Al4 Ga1 Ir5 [P4/mmm]; r2SCAN (remark: metallic, and in good metals electrons carry most of the heat); electronic heat conductivity λ_e at 300 K by the Wiedemann–Franz–Lorenz law 150 W m⁻¹ K⁻¹; Pugh ratio (K/G) 2.27; P-wave velocity V_P 5.34 km/s; transverse sound velocity 2.82 km/s; average sound velocity 3.15 km/s; Debye temperature θ_D 394 K; lower limit of lattice thermal conductivity 1.1 W m⁻¹ K⁻¹